First-principles data

Within Boltzmann equation in PET-MAD, on a structure that the potential relaxed and DFT didn't, CaCu₃O₄ [Pm3̄n, no. 223] (temperature: 300) is found to have a directionally averaged lattice contribution to the thermal conductivity at 300 K (MLFF + BTE) of 11.55 W/m-K, a largest eigenvalue of the κ_l tensor at 300 K (MLIP + BTE) of 11.55 W/m-K, a κ_L along the lowest-κ direction at 300 K (MLIP, BTE) of 11.55 W/m-K, a lattice thermal conductivity anisotropy ratio κ_max/κ_min at 300 K (BTE, machine-learned potential) of 1.00, an average isotopically pure lattice thermal conductivity at 300 K (BTE, machine-learning potential) of 11.77 W/m-K and a mean ratio of phonon linewidth to phonon frequency at 300 K from the Boltzmann equation with MLIP force constants of 1.30 %.
Within Boltzmann equation in PET-OMat, on a structure that the potential relaxed and DFT didn't, BeCoCr₄O₈ [P2₁/m, no. 11] (temperature: 300) is found to have a directionally averaged lattice contribution to the thermal conductivity at 300 K (MLFF + BTE) of 15.33 W/m-K, an average isotopically pure lattice thermal conductivity at 300 K (BTE, machine-learning potential) of 15.43 W/m-K, a mean ratio of phonon linewidth to phonon frequency at 300 K from the Boltzmann equation with MLIP force constants of 0.80 %, a relative weight of the Wigner coherence term in κ_lat at 300 K (BTE with an ML interatomic potential) of 3.00 %, a 4-phonon scattering normalised by total scattering for heat-transporting modes at 300 K (phonon Boltzmann equation, MLFF) of 3.0 % and a Λ at κ_cum/κ_L = 0.5 (MLP-based phonon BTE, 300 K) of 92.4 nm.
Within the Boltzmann equation for a metal (on r²SCAN's electron-phonon coupling, with PBEsol's spin-orbit correction), Rb₃Au₃Zn₄ [P3̄m1, no. 164] is found to have an electron λ_mfp (300 K, r2SCAN, any SOC correction applied) of 10.8 nm, a resistivity due to phonon scattering at 300 K, calculated with the r2SCAN functional and any correction for spin-orbit interaction of 23.24 μΩ cm, a r2SCAN resistivity of a square wire of width 8 nm at 300 K, including any spin-orbit correction of 26.3 μΩ cm, a Drude relaxation time at 300 K (r2SCAN, with any spin-orbit correction) of 10.8 fs, a ρ_max/ρ_min over crystal directions of 169.75 and a phonon-limited electrical resistivity at 300 K in the lowest-resistivity direction of 15.54 μΩ cm.
Within r²SCAN+rVV10, ordered Bi₂Se₂.₅S₀.₅ [P2₁/m, no. 11] is found to have a net magnetic moment μ of 0.0 μB/atom.
(BF₃)(PF₃) [P1, no. 1] was studied in r²SCAN+rVV10, where its calculated density equals 2.20 g/cm^3, its formation energy with respect to competing phases equals 27 meV per atom and its atomization energy per atom equals 4.65 eV per atom.
Within r2SCAN, LaMg₂Pd [Cmcm, no. 63] is found to have an incompressibility of 56 GPa.
SmNiB₄ [Cmmm, no. 65] was studied in r2SCAN (remark: 4f moments left out), where its net magnetic moment μ equals 0.0 μB/atom.
Within r²SCANh, HgB₂Se₂ [P3̄m1, no. 164] is found to have a calculated bandgap energy of 1.1 eV.
YScO₃ (yttrium scandate) [Pnma, no. 62] was studied in r²SCAN, of the electrons alone, at long wavelengths, where its Δn equals 0.053 and its index of refraction (n) equals 2.085.
Pr₂ZnGe₄ [Pnma, no. 62] was studied in PBEsol, where its shear modulus μ equals 46 GPa and its Young's modulus equals 116 GPa.
Within PBEsol, a (110) slab of half-Heusler MgAgAs is found to have a surface energy of 0.7 J/m2.
Within r²SCAN+rVV10, K₂RuOsO₆ [R3, no. 146] is found to have an incompressibility of 88 GPa.
Within r2SCAN, a (110) slab of Cu₁₂Si₃S₈ [Fm3̄m, no. 225] is found to have a surface energy of 0.4 J/m2.
Within HSE06, Be2GeSiN4 [P-4m2] (temperature: 300) is found to have a largest principal value of the lattice thermal conductivity tensor at 300 K (HSE06, phonon BTE) of 188.55 W/m-K, an average lattice thermal conductivity without isotope scattering at 300 K from the Boltzmann transport equation using HSE06 of 180.44 W/m-K, a four-phonon scattering rate normalized to the total rate for heat-carrying phonons at 300 K (BTE at the HSE06 level) of 2.0 %, a Λ at κ_cum/κ_L = 0.5 (HSE06 phonon BTE, 300 K) of 107.0 nm, a BTE-calculated a-axis lattice thermal conductivity κ_L at T = 300 K at the HSE06 level of 188.55 W/m-K and a b-axis lattice thermal conductivity at 300 K (HSE06, phonon BTE) of 188.55 W/m-K.
Within r2SCAN, YAuTe₂ [P4̄2₁m, no. 113] is found to have a calculated density of 7.77 g/cm^3, a formation energy with respect to competing phases of 62 meV per atom and an atomization energy per atom of 4.04 eV per atom.
Within r²SCAN+U, a (010) slab of BiCuO₂ [Pbca, no. 61] (remark: perhaps lowered by a distortion) is found to have a surface energy of 0.2 J/m2.